DFT results

Meep, on r²SCAN with the gap of HSE06 predicts that ScAlO3 perovskite has a wire-grid extinction ratio at 193 nm of 0.4 dB and a wire-grid transmittance at 193 nm of 95 %.

Meep, on r²SCAN+rVV10 with the gap of HSE06 gives chalcopyrite CdSiAs2 (space group #122) a wire-grid extinction ratio at 193 nm of 20.8 dB and a wire-grid transmittance at 193 nm of 34 %.

Meep, on r²SCAN+rVV10 predicts that Ac2TeSe (space group R-3m) has a wire-grid extinction ratio at 193 nm of 26.7 dB and a wire-grid transmittance at 193 nm of 29 %.

Meep, on r²SCAN+D4 gives GeSb4Se4 (space group P-3m1) a wire-grid extinction ratio at 193 nm of 5.9 dB and a wire-grid transmittance at 193 nm of 20 %.

Meep, on r²SCAN+U with the gap of HSE06 gives CuFe2(PO4)3 (space group P-1) (gap: HSE06, wavelength: 193, period: 100, width: 30, height: 150) a wire-grid extinction ratio at 193 nm of 3.9 dB and a wire-grid transmittance at 193 nm of 59 %.

Meep, on r²SCAN with the gap of HSE06 gives Ca2PbO4 (space group #55) a wire-grid extinction ratio at 193 nm of 12.2 dB and a wire-grid transmittance at 193 nm of 50 %.

Meep, on r²SCAN+rVV10 gives In3Sn10Bi3 (space group #189) a wire-grid extinction ratio at 193 nm of 1.9 dB and a wire-grid transmittance at 193 nm of 30 %.

Meep, on r²SCAN+D4 gives As8Se3 (space group #166) a wire-grid extinction ratio at 193 nm of 9.9 dB and a wire-grid transmittance at 193 nm of 28 %.

an index that was given by hand predicts that Mo3Si4 (space group #139) (gap: HSE06, wavelength: 193, period: 100, width: 30, height: 150) (remark: with an index that was given by hand) has a wire-grid extinction ratio at 193 nm of 20.9 dB, a wire-grid transmittance at 193 nm of 32 %, a film's refractive index n at 193 nm of 1.70 and a film's extinction coefficient k at 193 nm of 2.36.

Meep, on r²SCAN+rVV10 with the gap of G₀W₀@r²SCAN predicts that Si2BAs (space group I-42d) (gap: G0W0, wavelength: 193, period: 100, width: 30, height: 150) has a wire-grid extinction ratio at 193 nm of 24.5 dB and a wire-grid transmittance at 193 nm of 42 %.

Meep, on r²SCAN+rVV10 with the gap of HSE06 gives BiSbTe3 (space group R3m) a wire-grid extinction ratio at 193 nm of 8.9 dB and a wire-grid transmittance at 193 nm of 23 %.

Meep, on r²SCAN gives ScCu6Si2 (space group #164) a wire-grid extinction ratio at 193 nm of 18.5 dB and a wire-grid transmittance at 193 nm of 28 %.

Meep, on r²SCAN predicts that WRe3 (space group #187) (gap: HSE06, wavelength: 193, period: 100, width: 30, height: 150) has a wire-grid extinction ratio at 193 nm of 21.0 dB and a wire-grid transmittance at 193 nm of 42 %.

Meep, on r²SCAN gives Ni3Zn (space group #221) a wire-grid extinction ratio at 193 nm of 13.3 dB and a wire-grid transmittance at 193 nm of 26 %.

Meep, on r²SCAN+rVV10 gives ordered Bi2Te2.5Se0.5 (space group #12) a wire-grid extinction ratio at 193 nm of 8.0 dB and a wire-grid transmittance at 193 nm of 22 %.

Meep, on r²SCAN+U with the gap of HSE06 predicts that V2Si2O7 (space group #2) has a wire-grid extinction ratio at 193 nm of 7.2 dB and a wire-grid transmittance at 193 nm of 64 %.

Meep, on r²SCAN gives NdPd6Au5 (space group #71) a wire-grid extinction ratio at 193 nm of 15.9 dB and a wire-grid transmittance at 193 nm of 26 %.

Meep, on r²SCAN+rVV10 with the gap of HSE06 gives tetradymite (Bi2Te2S) (space group R-3m) a wire-grid extinction ratio at 193 nm of 2.1 dB and a wire-grid transmittance at 193 nm of 16 %.

Meep, on r²SCAN+rVV10 gives Na4Sn2Bi5 (space group #10) a wire-grid extinction ratio at 193 nm of 11.2 dB and a wire-grid transmittance at 193 nm of 25 %.

Meep, on r²SCAN predicts that Fe3Co4Ge2 (space group P-3m1) has a wire-grid extinction ratio at 193 nm of 26.0 dB and a wire-grid transmittance at 193 nm of 28 %.

Meep, on r²SCAN gives CaCuSn (space group #216) a wire-grid extinction ratio at 193 nm of 10.1 dB and a wire-grid transmittance at 193 nm of 27 %.

Meep, on r²SCAN with the gap of HSE06 predicts that CsGdCdSe3 (space group Cmcm) has a wire-grid extinction ratio at 193 nm of 30.7 dB and a wire-grid transmittance at 193 nm of 27 %.

Meep, on r²SCAN predicts that LaAu (space group Cmcm) has a wire-grid extinction ratio at 193 nm of 21.7 dB and a wire-grid transmittance at 193 nm of 28 %.

Meep, on r²SCAN+rVV10 predicts that Nd2SiP (space group #63) has a wire-grid extinction ratio at 193 nm of 21.2 dB and a wire-grid transmittance at 193 nm of 30 %.